Calculated properties

We ran LDA (VWN) on ScPd2Cu [P4/mmm] and found that its D(E) averaged from about 0.2 eV below to about 0.2 eV above EF is 0.391 states/eV per atom and its ⟨vF⟩ is 2.529 10⁵ m/s.
We ran DFT-HSE06 on dititanium nitride [Pnnm, orthorhombic] (at the lattice parameters of Zr2N) and found that its theoretical energy gap is 0.00 eV.
We ran r²SCAN-L on Cd5Hg2S6Se [Imm2, orthorhombic] and found that its direction-averaged hole mass mh (harmonic mean) is 0.298 m_e.
When Os6AlSi [P4/mmm, tetragonal] (at the lattice parameters of Ni6AlSi) is calculated with DFT-PBEsol (remark: without LO-TO splitting), the highest phonon wavenumber at q = 0 (without LO–TO splitting) is 498 cm-1.
We ran DD-r²SCANH on barium zinc oxide [R-3m, rhombohedral] and found that its theoretical energy gap is 5.13 eV.
We ran SCAN on GaAlBSb3 [C2221, orthorhombic] and found that its formation enthalpy is 0.09 eV atom⁻¹.
When Cr2CP2 [R-3m, rhombohedral] is calculated with HSE06+D3(BJ), the formation enthalpy is 0.21 eV atom⁻¹.
When WPdPt [Cmcm] is calculated with DFT-r2SCAN, the formation enthalpy is -0.22 eV atom⁻¹.
We ran DFT-HSE06 on BaPdAlSi2 [I4mm, tetragonal] and found that its bulk modulus is 76 GPa.
We ran DFT-r2SCAN on Li2TiCrS4 [P2/m, monoclinic] and found that its mass density is 3.091 g/cm^3, its nearest-neighbor distance averaged over all atoms is 2.488 Å, its unit-cell parameter a is 6.156 Å, its length of lattice vector b is 3.525 Å, its c-axis lattice parameter is 6.324 Å and its conventional-cell β is 108.7 °.
When YCo2Si2 [I4/mmm, tetragonal] is calculated with DFT-HSE06, the theoretical energy gap is 0.00 eV.
We ran DFT-HSE06 on chromium diselenide [Pa-3, cubic] and found that its formation enthalpy is -0.56 eV atom⁻¹.